First-principles data

* a-InGaZnO4 (low density, 5.24 g/cc), In atom (with a share of the trapped electrons; neighbours O at 2.09, 2.10, 2.30 and 2.31 Å; nearest metal In at 2.74 Å; 2.71 Å from the defect) at interstitial H (charge -1; as a hydroxyl; nearest metals Zn at 2.5 Å, In at 2.7 Å, In at 2.7 Å, Zn at 3.1 Å and In at 3.3 Å): r2SCAN (remark: a learned potential made the glass; it may ionize in a larger cell; metals trap two of the electrons, and in HSE06 such forms are almost never as stable as charge +1; includes a lasting rearrangement of the glass) sphere-projected s population difference for the same atom (defective minus defect-free) 0.13